Computed values

[r2SCAN meta-GGA] trigonal Cd6SSeTe4 in #156: enthalpy of formation = -0.6 eV/atom
[DFT-LDA] rhombohedral Al4Ir2Mn in #166: enthalpy of formation = -0.7 eV/atom
[OFR2] inverse Heusler CoMn2Si (remark: doubtful): enthalpy of formation = -0.4 eV/atom
[optB86b-vdW] VCoSi in R-3m (remark: doubtful: it includes the strain energy of another functional's geometry): enthalpy of formation = -0.2 eV/atom
[DFT-LDA] orthorhombic CuAgNiCo in #25 (remark: doubtful: it includes the strain energy of another functional's geometry): enthalpy of formation = 0.3 eV/atom
[DFT (PBEsol)] trigonal CsGeSbI6 in #149: enthalpy of formation = -0.8 eV/atom
[BEEF-vdW] rhombohedral RhKCl6 in #148: enthalpy of formation = -0.9 eV/atom
[PET-OMat-S (machine-learned potential)] hexagonal Sn8Ir in #189: enthalpy of formation = -0.1 eV/atom
[r2SCAN meta-GGA] NbVRu3Ge2 in R3m: enthalpy of formation = -0.5 eV/atom
[r2SCAN meta-GGA] CuV3O8 in C2/m (remark: doubtful): enthalpy of formation = -2.2 eV/atom
[DFT (PBEsol)] Ni2CuSn in Fm-3m: enthalpy of formation = -0.2 eV/atom
[DFT (PBEsol)] MgHg2ZnTe4 in R3m: enthalpy of formation = -0.4 eV/atom
[r2SCAN+SOC] rhombohedral SnCdPb2Se4 in #166: enthalpy of formation = -0.5 eV/atom
[DFT (PBEsol)] cubic AlYLaMg in #215: enthalpy of formation = -0.3 eV/atom
[DFT (PBEsol)] rhombohedral Sn6AuAg2Ni3Pd3 in #146: enthalpy of formation = -0.3 eV/atom
[PET-MAD-S 1.6 (machine-learned potential)] HfNb3N4 in C2/m: enthalpy of formation = -1.3 eV/atom
[DFT (PBEsol)] monoclinic In4Sb3PS4 in #8: enthalpy of formation = -0.3 eV/atom
[r2SCAN meta-GGA] SrCu4Ge3 in P4/mmm: enthalpy of formation = -0.2 eV/atom
[TM] monoclinic SnNiCu4 in #5 (remark: doubtful: it includes the strain energy of another functional's geometry): enthalpy of formation = 0.0 eV/atom
[optB86b-vdW] monoclinic In4Y in #11 (remark: doubtful: it includes the strain energy of another functional's geometry): enthalpy of formation = -0.3 eV/atom
[rev-vdW-DF2] trigonal Sn2TiLu3N2 in #156 (remark: doubtful: it includes the strain energy of another functional's geometry): enthalpy of formation = -1.2 eV/atom
[AM05] tetragonal Hg4PbSe2Te3 in #119 (remark: doubtful: it includes the strain energy of another functional's geometry): enthalpy of formation = -0.2 eV/atom
[DFT (PBEsol)] orthorhombic Al2Ta in #70: enthalpy of formation = -0.1 eV/atom
[MACE-MPA-0 (machine-learned potential)] orthorhombic CuAuSe in #63: enthalpy of formation = -0.1 eV/atom